{"compound": "RhTi3Hf2", "space_group": "R-3m, rhombohedral", "system": "neutral antisite Ti on the Hf sublattice (Ti_Hf), 24-atom cell", "method": "optPBE-vdW", "density of states within about 0.4 eV of the Fermi level [states/eV per atom]": 1.260}